Calculated properties

crystal  system  functional  remark  O 1s XPS binding energy shift (initial-state approximation) referenced to the mean of all O sites in the defect-free film [eV]  initial-state O 1s core-level binding energy shift relative to the same atom in the defect-free structure [eV]
amorphous InGaZnO4 (cooled at 270 K/ps)  O atom (bonded to 3 In and 1 Ga; 2.62 Å from the defect) at an O vacancy holding one H (charge +1; as H on metal; the missing O was bonded to 2 In and 2 Zn; nearest metals In at 1.9 Å, In at 2.4 Å, Zn at 2.8 Å, Zn at 2.8 Å and Zn at 3.0 Å)  DFT (r2SCAN)  not checked against measurements; a learned potential made the glass; without the cell's charged background, about 0.2 eV higher per unit of positive charge; with the core hole its sign may differ  1.00  0.00